(101)-oriented α-cristobalite SiO<sub>2</sub> with a single-silanol surface concentration of 4.9 × 10¹⁴ cm⁻², N atom (in C12H31MoN4; bonded to 2 C and Mo; N-C 1.45 Å, N-Mo 1.97 Å) of the adsorbed product of the step O-H* + Mo(NtBu)2(NMe2)2 → O-Mo(NtBu)(NHtBu)(NMe2)2*, coverage 0.61 per nm² / PBEsol ΔSCF on r2SCAN+rVV10 geometries (remark: not checked against measurements; the product may have lower forms) / core-level N 1s binding-energy shift (relative to N bonded to 2 C and Mo in gaseous Mo(NtBu)2(NMe2)2): 0.28 eV
rutile GeO<sub>2</sub> (space group P4<sub>2</sub>/mnm), N-for-O substitution paired with a N-for-O substitution (NO–NO), charge +2, atom: N with 1 N at 1.24 Å and 2 Ge at 1.87 to 2.12 Å, part of the defect / r2SCAN ΔSCF (remark: such values missed their lab check) / N 1s core-level binding energy shift relative to substitutional N on the O site in charge state -1: 4.55 eV / initial-state contribution to the N 1s core-level shift relative to substitutional N on the O site in charge state -1: 4.96 eV / core-hole screening contribution to the N 1s binding-energy shift with respect to substitutional N_O with charge -1: -0.41 eV